{"formula": "monoclinic SnGa₄Se₇", "sg": "Pc, no. 7", "case": "neutral vacancy on the selenium sublattice (V(Se)) (site 6 of 7), supercell size: 24 atoms", "xc": "DFT-PBEsol", "average nearest-neighbor outward relaxation at the defect site [Å]": -0.398, "displacement d_max of the most displaced host atom [Å]": 0.499}
{"formula": "W4SeTe7", "sg": "Pm", "case": "sheet, 2 layers", "xc": "PBE+D3(BJ)", "computed band gap [eV]": 0.0}
{"formula": "Sb₂S₃", "case": "two-dimensional crystal", "xc": "DFT (r2SCAN)", "remark": "doubtful: it includes the strain energy of another functional's geometry", "formation energy [eV atom⁻¹]": -0.3}
{"formula": "GeCu2O4", "sg": "Fddd", "case": "Sb substituting for Cu, 1 in 8", "xc": "DFT-PBEsol", "lattice parameter along the a axis [Å]": 8.064, "unit-cell edge length b [Å]": 8.086, "c-axis length [Å]": 9.630, "avg. dopant–NN distance (4 neighbors) [Å]": 2.199, "volume change per atom [%]": 3.132}
{"formula": "ZnAl2O4", "sg": "I41/amd", "case": "In substituting for Zn, 1 in 4", "xc": "DFT-PBEsol", "lattice parameter along the a axis [Å]": 5.802, "c-axis length [Å]": 8.209, "avg. dopant–NN distance (4 neighbors) [Å]": 2.085, "volume change per atom [%]": 4.094}
{"formula": "hexagonal InS", "sg": "P6₃/mmc, no. 194", "case": "two-dimensional crystal, 2L", "xc": "PBE+D3(BJ)", "conduction band minimum below the vacuum level [eV]": 4.7}
{"formula": "HfVTe4", "sg": "P2/m", "case": "sheet, 1 layer", "xc": "DFT (LDA)", "total magnetic moment per atom [μB/atom]": 0.2}
{"formula": "LaAgPbSb", "sg": "P4/nmm", "case": "Cd substituting for Ag, 1 in 8", "xc": "MACE-MPA-0 (machine-learned potential)", "ΔE_sub [eV]": -0.2}
{"formula": "tetragonal ThCu₂Si₂", "sg": "I4/mmm, no. 139", "case": "substitutional lanthanum on the thorium site (La(Th)), 1 of 5 replaced", "xc": "DFT (r2SCAN)", "ΔE_sub [eV]": -0.2}
{"formula": "trigonal MgCdZn₂O₄", "sg": "P3m1, no. 156", "xc": "DFT (LDA)", "computed band gap [eV]": 0.4}
{"formula": "tetragonal BaSnHf₂O₆", "sg": "P4/mmm, no. 123", "xc": "DFT (r2SCAN)", "atomic volume [A^3/atom]": 14}
{"formula": "rhombohedral MgZn₄S₄Se", "sg": "R3m, no. 160", "xc": "DFT (r2SCAN)", "computed direct gap Eg,dir [eV]": 2.221}
{"formula": "rhombohedral HfNbCN", "sg": "R3m, no. 160", "case": "neutral vacancy on the carbon sublattice (V(C)), supercell size: 28 atoms", "xc": "DFT (r2SCAN)", "average nearest-neighbor outward relaxation at the defect site [Å]": 0.092, "displacement d_max of the most displaced host atom [Å]": 0.097}
{"formula": "orthorhombic Na₂LiN₃O₆", "sg": "Imm2, no. 44", "xc": "DFT-PBEsol", "density [g/cm³]": 2.166, "⟨dNN⟩ [Å]": 1.540, "lattice parameter along the a axis [Å]": 5.272, "unit-cell edge length b [Å]": 10.27, "c-axis length [Å]": 5.407, "average distance from Na to its 7 nearest neighbors [Å]": 2.452}
{"formula": "orthorhombic MnFe₂Ni₅", "sg": "Cmmm, no. 65", "xc": "DFT-PBE", "remark": "doubtful: it includes the strain energy of another functional's geometry", "formation energy [eV atom⁻¹]": 0.0}
{"formula": "Al4P3As", "sg": "Cm", "case": "(010) surface, 7.8 Å film", "xc": "DFT-PBEsol", "⟨dNN⟩ [Å]": 2.349, "distance between the top and bottom atomic planes of the slab [Å]": 6.533, "separation of the closest pair of atoms [Å]": 2.324}